First-principles data

Q: What does ωB97X-D3(BJ) give for gaseous Mg(NH2)⁻ (singlet, anion of: amidomagnesium)?
A: The zero-point energy is 0.604 eV.

Task: estimate the ωB97X-D3(BJ) result for gaseous HfCl3(NEtMe)⁻ (doublet, anion of: trichloro(ethylmethylamido)hafnium).
Answer: zero-point energy 3.066 eV

Task: estimate the ωB97X-D3(BJ) result for gaseous ScCl3(NHMe2)⁻ (doublet, anion of: trichloro(dimethylamine)scandium).
Answer: zero-point energy 2.678 eV

Q: What does ωB97X-D3(BJ) give for gaseous Ga(hfac)⁺ (doublet, cation of: (hexafluoroacetylacetonato)gallium)?
A: The zero-point energy is 1.859 eV.

Q: What does ωB97X-D3(BJ) give for gaseous MoCl2Br3⁺ (singlet, cation of: tribromodichloromolybdenum) (remark: a ground state's spin is unsure)?
A: The zero-point energy is 0.165 eV, the lowest harmonic wavenumber is 12 cm-1 and the highest harmonic wavenumber is 458 cm-1.

Task: estimate the ωB97X-D3(BJ) result for gaseous NMe (name: methylnitrogen).
Answer: zero-point energy 1.013 eV, lowest harmonic wavenumber 965 cm-1 and highest harmonic wavenumber 3051 cm-1

Task: estimate the ωB97X-D3(BJ) result for gaseous Ga(dmae)⁺ (doublet, cation of: (2-dimethylaminoethoxo)gallium).
Answer: zero-point energy 3.992 eV

Q: What does ωB97X-D3(BJ) give for gaseous InMe2(nPr)⁻ (doublet, anion of: dimethyl(propyl)indium)?
A: The zero-point energy is 4.399 eV.

Task: estimate the ωB97X-D3(BJ) result for gaseous ZrCl4(AsH3)⁺ (doublet, cation of: (arsine)tetrachlorozirconium).
Answer: zero-point energy 0.818 eV

Q: What does ωB97X-D3(BJ) give for gaseous Sn(iPr) (name: isopropyltin)?
A: The zero-point energy is 2.513 eV.

Task: estimate the ωB97X-D3(BJ) result for gaseous TaCl2Br⁻ (quartet, anion of: bromodichlorotantalum).
Answer: zero-point energy 0.065 eV

Q: What does ωB97X-D3(BJ) give for gaseous CF3Cl (name: chlorotrifluoromethane)?
A: The zero-point energy is 0.415 eV, the lowest harmonic wavenumber is 348 cm-1 and the highest harmonic wavenumber is 1235 cm-1.

Task: estimate the ωB97X-D3(BJ) result for gaseous Sn(vinyl) (name: vinyltin).
Answer: zero-point energy 1.094 eV and highest harmonic wavenumber 3192 cm-1

Q: What does ωB97X-D3(BJ) give for gaseous InHBr⁺ (singlet, cation of: bromohydridoindium)?
A: The zero-point energy is 0.202 eV.

Task: estimate the ωB97X-D3(BJ) result for gaseous SiH(NMe2)3 (name: tris(dimethylamino)silane (3DMAS)).
Answer: zero-point energy 7.060 eV

Task: estimate the ωB97X-D3(BJ) result for gaseous Mo(C2H4) (name: (ethylene)molybdenum).
Answer: zero-point energy 1.408 eV, lowest harmonic wavenumber 502 cm-1 and highest harmonic wavenumber 3173 cm-1

Task: estimate the ωB97X-D3(BJ) result for gaseous Ga(OiPr) (name: isopropoxogallium).
Answer: zero-point energy 2.662 eV

Q: What does ωB97X-D3(BJ) give for gaseous GeO(OH)2⁺ (doublet, cation of: dihydroxooxogermanium)?
A: The zero-point energy is 0.822 eV, the lowest harmonic wavenumber is 199 cm-1 and the highest harmonic wavenumber is 3787 cm-1.

Q: What does ωB97X-D3(BJ) give for gaseous SF5Br⁺ (doublet, cation of: bromopentafluorosulfur)?
A: The zero-point energy is 0.511 eV, the lowest harmonic wavenumber is 124 cm-1 and the highest harmonic wavenumber is 1008 cm-1.

Q: What does ωB97X-D3(BJ) give for gaseous RhOBr2 (name: dibromooxorhodium)?
A: The zero-point energy is 0.126 eV.

Q: What does ωB97X-D3(BJ) give for gaseous SeMe2 (name: dimethylselenium)?
A: The zero-point energy is 2.045 eV.

Q: What does ωB97X-D3(BJ) give for gaseous Pt(C2H4)(CO)3⁻ (doublet, in loosely held pieces, anion of: tricarbonyl(ethylene)platinum)?
A: The zero-point energy is 2.026 eV.

Q: What does ωB97X-D3(BJ) give for gaseous VBr4 (name: vanadium tetrabromide)?
A: The zero-point energy is 0.115 eV, the lowest harmonic wavenumber is 52 cm-1 and the highest harmonic wavenumber is 426 cm-1.

Task: estimate the ωB97X-D3(BJ) result for gaseous Mo(NtBu)(OH)2⁺ (doublet, cation of: (tert-butylimido)dihydroxomolybdenum).
Answer: zero-point energy 4.195 eV